PBEsol+DMFT run on Mo2Ga2C (space group P6_3/mmc, #194) finished: largest lasting moment of a d shell in the paramagnet = 0.093 μB, largest instantaneous moment of a d shell = 1.739 μB, mass enhancement of the quasiparticles = 1.091
PBEsol run on NiCo4Pd (space group P3m1, #156) finished: volume = 11.2 Å³ per atom
HSE06 run on Ba3Mg4Zn2Sb6 (space group P31m, #157) finished: lattice constant a = 8.169 Å, lattice constant c = 8.127 Å, density = 4.845 g/cm³, mean distance to the nearest neighbour = 2.961 Å, shortest distance from Sb to its first shell of neighbours = 2.819 Å, longest distance from Sb to its first shell of neighbours = 2.916 Å
SevenNet-l3i5 (machine-learned potential) run on La3Pt2CuIn3 (space group P-62m, #189), +1.5% shear deformation between [0001] and [1-100] finished: energy relative to the unstrained cell = 0.380 meV/atom, shear stress = 0.334 GPa